Calculated properties

Crystal, Symmetry, Case, Method, Remark, Result
hexagonal NbCoSn intermetallic, "P-62m, No. 189", -, PBEsol, -, DOS near EF (about ±0.2 eV) 0.919 states/eV per atom
hexagonal FeHg2Al3Ga3 intermetallic, "P-62m, No. 189", -, LDA, -, DOS near EF (about ±0.2 eV) 0.570 states/eV per atom; spin polarization around the Fermi energy -10.71 %; largest atomic spin magnetic moment 0.318 μB
rhombohedral niobium cobalt silicide (NbCo3Si4), "R3, No. 146", -, HISS, -, DOS near EF (about ±0.2 eV) 0.243 states/eV per atom
U2OsC2, I4/mmm, +1.2% biaxial strain in the (001) plane, r2SCAN, -, DOS near EF (about ±0.2 eV) 0.817 states/eV per atom; largest atomic spin magnetic moment 0.900 μB
cubic Be5Fe intermetallic, "F-43m, No. 216", uniaxial [001] strain of +1.5%, HSE06, -, DOS near EF (about ±0.2 eV) 0.178 states/eV per atom; spin polarization around the Fermi energy -48.74 %; largest atomic spin magnetic moment 2.512 μB
tetragonal Ir3Cu5 intermetallic, "P4mm, No. 99", -, MS-PBEl, -, DOS near EF (about ±0.2 eV) 0.958 states/eV per atom
orthorhombic cobalt nickel indium antimonide (CoNiInSb), "Pmma, No. 51", -, rMS-RPBEl, -, DOS near EF (about ±0.2 eV) 0.569 states/eV per atom; spin polarization around the Fermi energy -27.75 %; largest atomic spin magnetic moment 1.008 μB
BaHfP2, R-3m, -, SCAN+rVV10, -, DOS near EF (about ±0.2 eV) 0.143 states/eV per atom
cubic HfFe2Al intermetallic, "Fm-3m, No. 225", uniaxial [110] strain of -1%, r2SCAN, -, DOS near EF (about ±0.2 eV) 0.937 states/eV per atom; average vF 2.435 10⁵ m/s; spin polarization around the Fermi energy -43.18 %; largest atomic spin magnetic moment 2.279 μB; ΔE vs. the undeformed cell -0.943 meV/atom; longitudinal stress in uniaxial tension (+) or compression (−) -2.263 GPa
monoclinic ordered Sr0.5Ca0.5P2, "C2, No. 5", at p = 3 GPa, r2SCAN, "doubtful: the k-mesh, or the interpolation on it, may be too coarse", DOS near EF (about ±0.2 eV) 0.232 states/eV per atom
tetragonal indium gold antimonide (InAu2Sb), "P4/mmm, No. 123", -, rMGGAC, -, DOS near EF (about ±0.2 eV) 0.384 states/eV per atom; average vF 10.61 10⁵ m/s
tetragonal Al4Ni3Ag intermetallic, "P-4m2, No. 115", uniaxial [001] strain of +1.6%, SCAN+rVV10, -, DOS near EF (about ±0.2 eV) 0.320 states/eV per atom